Sc(Zr)–C(O) in monoclinic zirconia (charge 0, spin 1/2, on the O site with 3 Zr at a mean 2.09 Å, about C1 symmetry, nucleus: Zr with 6 O at 2.11 to 2.29 Å and 1 C at 2.22 Å, 2.22 Å from the atom with the most spin) was studied in DFT-HSE06 (remark: this charge is never the stable one; the isotropic part lacks core polarization), where its ⁹¹Zr anisotropic hyperfine coupling constant b (A∥ = a + 2b) equals -3.49 MHz.